DFT results

- CuPtPSe2 (space group Cmc2_1, #36): DFT-r2SCAN average volume per atom 18.5 Å³/atom